Computed values

Crystal	Symmetry	Case	Functional	Direction-averaged hole mass m<sub>h</sub> (harmonic mean) [m_e]	Strain energy [meV/atom]	Applied uniaxial stress (σ > 0 for tension) [GPa]
Li<sub>2</sub>NbBiO<sub>6</sub> (lithium niobium bismuth oxide)	R3	+2% uniaxial strain along [0001], other dimensions held	GGA-PBE	1.981	1.349	1.701